Calculated properties

Compound; System; Theory; Remark; Result
amorphous In-Ga-Zn oxide (In:Ga:Zn = 1:3:2); "In atom (neighbours O at 2.10, 2.14, 2.15, 2.18 and 2.19 Å; nearest metal Ga at 3.01 Å; 2.41 Å from the defect) at an O vacancy (charge +1; the missing O was bonded to 3 In and 1 Ga; nearest metals Ga at 1.8 Å, In at 2.4 Å, In at 2.5 Å, In at 2.6 Å and Zn at 3.0 Å)"; HSE06 on r²SCAN geometries; "a learned potential made the glass; this form is never the stable one in HSE06"; "s-orbital spin population in the atom's PAW sphere 0.010 electrons; p-orbital spin population in the atom's PAW sphere 0.007 electrons; nd↑ − nd↓ in the atom's PAW sphere 0.003 electrons"
amorphous In-Ga-Zn oxide (In:Ga:Zn = 5:1:3); "In atom (neighbours O at 2.04, 2.07, 2.12 and 2.17 Å; nearest metal Zn at 2.95 Å; 2.57 Å from the defect) at an O vacancy (charge +1; the missing O was bonded to 4 In; nearest metals In at 2.0 Å, In at 2.3 Å, In at 2.4 Å, In at 2.6 Å and In at 3.7 Å)"; LAK on r²SCAN geometries; "a learned potential made the glass; it may ionize in a larger cell; this form is never the stable one in HSE06"; "s-orbital spin population in the atom's PAW sphere 0.001 electrons; p-orbital spin population in the atom's PAW sphere 0.000 electrons; nd↑ − nd↓ in the atom's PAW sphere 0.001 electrons"
amorphous InGaZnO4 cooled from the melt at 270 K/ps; "In atom (neighbours O at 2.04, 2.25 and 2.36 Å; H at 1.92 Å; nearest metal In at 3.30 Å; 1.8 Å from the defect) with the most spin in its sphere at an O vacancy holding one H (charge 0; as H on metal; the missing O was bonded to 2 In and 1 Zn; nearest metals In at 1.8 Å, In at 2.0 Å, In at 2.6 Å, Ga at 3.2 Å and Ga at 3.3 Å)"; LAK on r²SCAN geometries; "a learned potential made the glass; this form is never the stable one in HSE06"; "s-orbital spin population in the atom's PAW sphere 0.143 electrons; p-orbital spin population in the atom's PAW sphere 0.101 electrons; nd↑ − nd↓ in the atom's PAW sphere -0.002 electrons"
amorphous Ga-Zn oxide (Ga:Zn = 5:1); "O atom (neighbours Ga at 1.86 Å (which has 4 O), Ga at 1.90 Å (4 O), Ga at 1.97 Å (3 O); 2.76 Å from the defect) at an O vacancy (charge +1; the missing O was bonded to 2 Ga and 1 Zn; nearest metals Ga at 1.8 Å, Zn at 2.0 Å, Ga at 2.7 Å, Ga at 3.2 Å and Ga at 3.7 Å)"; HSE06 on r²SCAN geometries; "a learned potential made the glass; this form is never the stable one in HSE06"; "s-orbital spin population in the atom's PAW sphere 0.010 electrons; p-orbital spin population in the atom's PAW sphere 0.067 electrons"
amorphous ternary oxide containing gallium and zinc in a mole ratio of 1 to 2; "O atom (neighbours Zn at 1.89 Å (which has 3 O), Ga at 1.93 Å (4 O), Zn at 2.02 Å (4 O), Zn at 2.31 Å (5 O); 2.36 Å from the defect) at an O vacancy (charge +1; the missing O was bonded to 1 Ga and 2 Zn; nearest metals Ga at 1.8 Å, Zn at 2.1 Å, Zn at 2.3 Å, Zn at 3.2 Å and Ga at 3.4 Å)"; r2SCAN meta-GGA; "a learned potential made the glass; it may ionize in a larger cell; this form is never the stable one in HSE06"; "s-orbital spin population in the atom's PAW sphere 0.012 electrons; p-orbital spin population in the atom's PAW sphere 0.051 electrons"
In-Ga-Zn oxide (amorphous, 1:2:1 metal atomic ratio); "H atom (neighbours Zn at 1.68 Å (which has 4 O), In at 1.82 Å (5 O); nearest O at 2.45 and 2.65 Å) at an O vacancy holding one H (charge 0; as H on metal; the missing O was bonded to 1 In, 1 Ga and 1 Zn; nearest metals In at 2.0 Å, Zn at 2.1 Å, Ga at 2.5 Å, Ga at 3.2 Å and Zn at 3.5 Å)"; LAK on r²SCAN geometries; "a learned potential made the glass; this form is never the stable one in HSE06"; s-orbital spin population in the atom's PAW sphere 0.002 electrons
In-Ga-Zn oxide (amorphous, 3:1:1 metal atomic ratio); "O atom (neighbours In at 2.11 Å (which has 5 O), In at 2.13 Å (6 O), In at 2.26 Å (7 O), In at 2.31 Å (6 O); 2.81 Å from the defect) at an O vacancy (charge +1; the missing O was bonded to 3 In; nearest metals In at 2.0 Å, In at 2.1 Å, In at 2.3 Å, In at 3.3 Å and Ga at 3.6 Å)"; HSE06 on r²SCAN geometries; "a learned potential made the glass; it may ionize in a larger cell; this form is never the stable one in HSE06"; "s-orbital spin population in the atom's PAW sphere 0.004 electrons; p-orbital spin population in the atom's PAW sphere 0.024 electrons"
In-Ga-Zn oxide (amorphous, 1:3:6 metal atomic ratio); "O atom (neighbours Zn at 1.90 Å (which has 3 O), Zn at 1.93 Å (3 O), Zn at 1.99 Å (4 O), Zn at 2.08 Å (4 O); H at 2.29 Å; 1.85 Å from the defect) at an O vacancy holding one H (charge 0; as H on metal; the missing O was bonded to 1 Ga and 3 Zn; nearest metals Zn at 1.6 Å, Zn at 1.7 Å, Zn at 1.8 Å, Zn at 3.5 Å and Zn at 3.5 Å)"; LAK on r²SCAN geometries; "a learned potential made the glass; this form is never the stable one in HSE06"; "s-orbital spin population in the atom's PAW sphere 0.005 electrons; p-orbital spin population in the atom's PAW sphere 0.104 electrons"
amorphous In-Ga oxide (In:Ga = 1:2); "O atom (neighbours Ga at 1.98 Å (which has 5 O), Ga at 2.03 Å (4 O), In at 2.23 Å (7 O), In at 2.27 Å (5 O); 2.59 Å from the defect) at an O vacancy (charge +1; the missing O was bonded to 3 Ga; nearest metals Ga at 1.8 Å, Ga at 2.0 Å, Ga at 2.2 Å, In at 3.3 Å and Ga at 3.4 Å)"; r2SCAN meta-GGA; "a learned potential made the glass; this form is never the stable one in HSE06"; "s-orbital spin population in the atom's PAW sphere 0.007 electrons; p-orbital spin population in the atom's PAW sphere 0.071 electrons"
amorphous ternary oxide containing indium and gallium in a mole ratio of 2 to 1; "O atom (neighbours In at 2.06 Å (which has 3 O), In at 2.08 Å (5 O), In at 2.11 Å (5 O); 4.18 Å from the defect) at an O vacancy holding one H (charge 0; as H on metal; the missing O was bonded to 2 In and 1 Ga; nearest metals Ga at 1.9 Å, In at 2.2 Å, In at 2.3 Å, In at 3.4 Å and In at 3.5 Å)"; HSE06 on r²SCAN geometries; "a learned potential made the glass; this form is never the stable one in HSE06"; "s-orbital spin population in the atom's PAW sphere 0.007 electrons; p-orbital spin population in the atom's PAW sphere 0.081 electrons"
In-Ga-Zn oxide (amorphous, 2:2:1 metal atomic ratio); "Zn atom (neighbours O at 1.94, 2.00, 2.03, 2.07 and 2.12 Å; nearest metal Ga at 2.72 Å; 3.64 Å from the defect) at interstitial H (charge 0; as H on metal; nearest metals Zn at 1.7 Å, Ga at 1.9 Å, In at 2.9 Å, Ga at 3.1 Å and In at 3.1 Å)"; LAK on r²SCAN geometries; "a learned potential made the glass; the structure isn't a minimum in HSE06; this form is never the stable one in HSE06"; "s-orbital spin population in the atom's PAW sphere -0.001 electrons; p-orbital spin population in the atom's PAW sphere -0.001 electrons; nd↑ − nd↓ in the atom's PAW sphere 0.014 electrons"
amorphous Ga-Zn oxide (Ga:Zn = 1:1); "O atom (neighbours Ga at 1.90 Å (which has 4 O), Ga at 1.91 Å (3 O), Zn at 2.04 Å (4 O), Zn at 2.30 Å (5 O); 2.41 Å from the defect) at an O vacancy (charge +1; the missing O was bonded to 2 Ga and 1 Zn; nearest metals Ga at 1.6 Å, Zn at 2.6 Å, Ga at 2.7 Å, Ga at 3.1 Å and Zn at 3.2 Å)"; LAK on r²SCAN geometries; "a learned potential made the glass; this form is never the stable one in HSE06"; "s-orbital spin population in the atom's PAW sphere 0.010 electrons; p-orbital spin population in the atom's PAW sphere 0.055 electrons"
amorphous Ga2O3; "Ga atom (neighbours O at 1.87, 1.88, 1.95 and 2.01 Å; H at 2.12 Å; nearest metal Ga at 2.63 Å; 1.9 Å from the defect) at an O vacancy holding one H (charge 0; as H on metal; the missing O was bonded to 3 Ga; nearest metals Ga at 1.7 Å, Ga at 1.9 Å, Ga at 2.1 Å, Ga at 2.8 Å and Ga at 3.1 Å)"; HSE06 on r²SCAN geometries; "a learned potential made the glass; this form is never the stable one in HSE06"; "s-orbital spin population in the atom's PAW sphere 0.062 electrons; p-orbital spin population in the atom's PAW sphere 0.047 electrons; nd↑ − nd↓ in the atom's PAW sphere 0.015 electrons"
In-Ga-Zn oxide (amorphous, 2:1:1 metal atomic ratio); "O atom (neighbours In at 2.15 Å (which has 5 O), In at 2.18 Å (5 O), In at 2.21 Å (6 O), In at 2.22 Å (5 O); 2.6 Å from the defect) at an O vacancy (charge +1; the missing O was bonded to 3 In and 1 Zn; nearest metals In at 2.0 Å, Zn at 2.1 Å, In at 2.3 Å, In at 2.3 Å and In at 3.7 Å)"; r2SCAN meta-GGA; "a learned potential made the glass; it may ionize in a larger cell; this form is never the stable one in HSE06"; "s-orbital spin population in the atom's PAW sphere 0.009 electrons; p-orbital spin population in the atom's PAW sphere 0.027 electrons"
amorphous ternary oxide containing indium and gallium in a mole ratio of 1 to 1; "In atom (neighbours O at 2.08, 2.09, 2.21, 2.22, 2.23 and 2.34 Å; nearest metal In at 3.14 Å; 4.95 Å from the defect) at an O vacancy (charge +1; the missing O was bonded to 3 Ga; nearest metals Ga at 1.9 Å, Ga at 2.1 Å, Ga at 2.3 Å, Ga at 3.3 Å and In at 3.4 Å)"; LAK on r²SCAN geometries; "a learned potential made the glass; the structure isn't a minimum in HSE06; it may ionize in a larger cell; this form is never the stable one in HSE06"; "s-orbital spin population in the atom's PAW sphere 0.004 electrons; p-orbital spin population in the atom's PAW sphere 0.003 electrons; nd↑ − nd↓ in the atom's PAW sphere 0.001 electrons"
amorphous In-Zn oxide (In:Zn = 1:5); "Zn atom (neighbours O at 1.97, 2.00 and 2.11 Å; nearest metal Zn at 2.48 Å; 1.69 Å from the defect) at an O vacancy (charge +1; the missing O was bonded to 1 In and 3 Zn; nearest metals Zn at 1.7 Å, Zn at 2.3 Å, Zn at 2.4 Å, In at 2.6 Å and Zn at 3.3 Å)"; HSE06 on r²SCAN geometries; "a learned potential made the glass; this form is never the stable one in HSE06"; "s-orbital spin population in the atom's PAW sphere 0.062 electrons; p-orbital spin population in the atom's PAW sphere 0.043 electrons; nd↑ − nd↓ in the atom's PAW sphere 0.019 electrons"
In-Ga-Zn oxide (amorphous, 4:1:1 metal atomic ratio); "In atom (neighbours O at 2.07, 2.08, 2.12, 2.24 and 2.34 Å; nearest metal Zn at 3.00 Å; 2.47 Å from the defect) at an O vacancy holding one H (charge 0; as H on metal; the missing O was bonded to 2 In, 1 Ga and 1 Zn; nearest metals Zn at 1.9 Å, In at 1.9 Å, Zn at 2.7 Å, In at 2.7 Å and In at 3.5 Å)"; r2SCAN meta-GGA; "a learned potential made the glass; it may ionize in a larger cell; this form is never the stable one in HSE06"; "s-orbital spin population in the atom's PAW sphere 0.002 electrons; p-orbital spin population in the atom's PAW sphere 0.002 electrons; nd↑ − nd↓ in the atom's PAW sphere 0.001 electrons"
amorphous ternary oxide containing indium and gallium in a mole ratio of 1 to 5; "Ga atom (neighbours O at 1.88, 1.89, 1.93 and 1.94 Å; H at 1.96 Å; nearest metal Ga at 2.93 Å; 1.96 Å from the defect) at an O vacancy holding two H (charge +1; as H2; the missing O was bonded to 3 Ga; nearest metals Ga at 2.2 Å, Ga at 2.2 Å, Ga at 2.5 Å, In at 3.5 Å and Ga at 3.7 Å)"; HSE06 on r²SCAN geometries; "a learned potential made the glass; it may ionize in a larger cell; this form is never the stable one in HSE06"; "s-orbital spin population in the atom's PAW sphere 0.047 electrons; p-orbital spin population in the atom's PAW sphere 0.048 electrons; nd↑ − nd↓ in the atom's PAW sphere 0.017 electrons"
amorphous ternary oxide containing indium and zinc in a mole ratio of 2 to 1; "In atom (neighbours O at 2.10, 2.11, 2.21, 2.25 and 2.35 Å; nearest metal Zn at 3.09 Å; 2.03 Å from the defect) at an O vacancy holding one H (charge 0; as H on metal; the missing O was bonded to 3 In; nearest metals In at 2.0 Å, In at 2.0 Å, In at 2.7 Å, In at 3.4 Å and In at 3.5 Å)"; HSE06 on r²SCAN geometries; "a learned potential made the glass; it may ionize in a larger cell; this form is never the stable one in HSE06"; "s-orbital spin population in the atom's PAW sphere 0.027 electrons; p-orbital spin population in the atom's PAW sphere 0.021 electrons; nd↑ − nd↓ in the atom's PAW sphere 0.007 electrons"
In-Ga-Zn oxide (amorphous, 2:3:1 metal atomic ratio); "O atom (neighbours Ga at 1.84 Å (which has 4 O), In at 2.12 Å (4 O), In at 2.24 Å (6 O); 3.26 Å from the defect) at an O vacancy (charge +1; the missing O was bonded to 2 In and 1 Ga; nearest metals In at 1.7 Å, Ga at 1.8 Å, In at 2.5 Å, Ga at 2.9 Å and Zn at 3.0 Å)"; HSE06 on r²SCAN geometries; "a learned potential made the glass; this form is never the stable one in HSE06"; "s-orbital spin population in the atom's PAW sphere 0.006 electrons; p-orbital spin population in the atom's PAW sphere 0.075 electrons"
In-Ga-Zn oxide (amorphous, 1:1:2 metal atomic ratio); "O atom (neighbours Ga at 1.89 Å (which has 4 O), Zn at 1.97 Å (3 O), Zn at 2.13 Å (4 O), In at 2.60 Å (6 O); 3.42 Å from the defect) at an O vacancy (charge +1; the missing O was bonded to 1 In, 1 Ga and 2 Zn; nearest metals Zn at 1.9 Å, Zn at 1.9 Å, In at 2.2 Å, Ga at 2.9 Å and Ga at 3.6 Å)"; LAK on r²SCAN geometries; "a learned potential made the glass; it may ionize in a larger cell; this form is never the stable one in HSE06"; "s-orbital spin population in the atom's PAW sphere 0.003 electrons; p-orbital spin population in the atom's PAW sphere 0.042 electrons"
In-Ga-Zn oxide (amorphous, 2:1:2 metal atomic ratio); "O atom (neighbours Ga at 1.88 Å (which has 3 O), Ga at 1.88 Å (5 O), Zn at 2.32 Å (5 O), In at 2.51 Å (5 O); 3.17 Å from the defect) at an O vacancy (charge +1; the missing O was bonded to 1 In and 2 Ga; nearest metals Ga at 1.6 Å, Ga at 2.0 Å, In at 2.5 Å, Zn at 3.4 Å and Zn at 3.5 Å)"; HSE06 on r²SCAN geometries; "a learned potential made the glass; the structure isn't a minimum in HSE06; it may ionize in a larger cell; this form is never the stable one in HSE06"; "s-orbital spin population in the atom's PAW sphere 0.004 electrons; p-orbital spin population in the atom's PAW sphere 0.051 electrons"
In-Ga-Zn oxide (amorphous, 1:1:4 metal atomic ratio); "In atom (neighbours O at 2.00, 2.09, 2.10 and 2.11 Å; nearest metal Zn at 3.15 Å; 2.5 Å from the defect) at an O vacancy (charge +1; the missing O was bonded to 1 In, 1 Ga and 2 Zn; nearest metals Ga at 1.8 Å, Zn at 2.2 Å, In at 2.5 Å, Zn at 2.6 Å and Zn at 3.2 Å)"; HSE06 on r²SCAN geometries; "a learned potential made the glass; this form is never the stable one in HSE06"; "s-orbital spin population in the atom's PAW sphere 0.002 electrons; p-orbital spin population in the atom's PAW sphere 0.001 electrons; nd↑ − nd↓ in the atom's PAW sphere 0.002 electrons"
amorphous In-Zn oxide (In:Zn = 1:3); "H atom (neighbours Zn at 1.67 Å (which has 2 O), Zn at 1.77 Å (4 O); nearest O at 2.30 and 2.66 Å) at an O vacancy holding two H (charge +1; as two H on metals; the missing O was bonded to 4 Zn; nearest metals Zn at 1.7 Å, Zn at 2.0 Å, Zn at 2.5 Å, Zn at 3.2 Å and Zn at 3.5 Å)"; LAK on r²SCAN geometries; "a learned potential made the glass; the structure isn't a minimum in HSE06; this form is never the stable one in HSE06"; s-orbital spin population in the atom's PAW sphere 0.091 electrons
In-Ga-Zn oxide (amorphous, 1:4:1 metal atomic ratio); "Ga atom (neighbours O at 1.85, 1.85 and 1.89 Å; nearest metal Ga at 2.96 Å; 1.71 Å from the defect) with the most spin in its sphere at an O vacancy (charge +1; the missing O was bonded to 1 In and 2 Ga; nearest metals Ga at 1.7 Å, Ga at 2.2 Å, In at 2.5 Å, Ga at 3.1 Å and Ga at 3.4 Å)"; LAK on r²SCAN geometries; "a learned potential made the glass; this form is never the stable one in HSE06"; "s-orbital spin population in the atom's PAW sphere 0.133 electrons; p-orbital spin population in the atom's PAW sphere 0.115 electrons; nd↑ − nd↓ in the atom's PAW sphere 0.007 electrons"
In-Ga-Zn oxide (amorphous, 3:2:1 metal atomic ratio); "In atom (neighbours O at 2.09, 2.09, 2.13, 2.13 and 2.38 Å; nearest metal Ga at 3.03 Å; 2.26 Å from the defect) at an O vacancy (charge +1; the missing O was bonded to 3 In and 1 Ga; nearest metals In at 1.9 Å, In at 2.3 Å, In at 2.5 Å, Ga at 2.8 Å and In at 3.8 Å)"; HSE06 on r²SCAN geometries; "a learned potential made the glass; it may ionize in a larger cell; this form is never the stable one in HSE06"; "s-orbital spin population in the atom's PAW sphere 0.022 electrons; p-orbital spin population in the atom's PAW sphere 0.011 electrons; nd↑ − nd↓ in the atom's PAW sphere 0.006 electrons"